Computed values

AsGaSSe₃ (P1, no. 1), lattice fixed to that of InAsSSe₃ by evGW0@r²SCAN → theoretical VBM–CBM gap 2.26 eV
BGaS₄Sr (P4/nbm, no. 125) by r²SCAN0 → theoretical VBM–CBM gap 4.61 eV
2H-silicon carbide (P6₃mc, no. 186), +1% strain along the [112̄0] axis, no transverse cell relaxation by HSE06 → theoretical VBM–CBM gap 3.20 eV; vs experiment: unstrained SiC (2H, P63mc): band gap = 3.2 eV
Cd₃MgSe₂Te₂ (Cmm2, no. 35) by LAK → theoretical VBM–CBM gap 1.57 eV
ZrF4 (Fddd), on the lattice of PtF4 by HSE06 → theoretical VBM–CBM gap 7.78 eV
Nb₃Pd₂ (I4/mmm, no. 139), -3% isotropic strain within the (001) plane by AM05 → theoretical VBM–CBM gap 0.00 eV
RuCoPbO6 (P312) by r2SCAN → theoretical VBM–CBM gap 0.00 eV
TaNbV2O10 (Amm2) by LDA+U → theoretical VBM–CBM gap 1.57 eV
CoRuSc₂ (Fm3̄m, no. 225) by HSE03+SOC → theoretical VBM–CBM gap 0.00 eV
Mo₃Si₄ (I4/mmm, no. 139) by HSE06 → theoretical VBM–CBM gap 0.00 eV
CMoNTa (Pmn2₁, no. 31), lattice fixed to that of TaNbCN by HSE06 → theoretical VBM–CBM gap 0.00 eV
Ga₂InP₃ (I4̄m2, no. 119), +1.5% isotropic strain within the (001) plane by TPSS → theoretical VBM–CBM gap 1.24 eV